Calculated properties

- sudovikovite (PtSe2): RPA@r²SCAN relative energy E_rel (reference: P21/c structure) -96.12 meV atom⁻¹
- hexagonal AuS (space group P6_3/mmc): RPA@r²SCAN relative energy E_rel (reference: P21/c structure) 385.6 meV atom⁻¹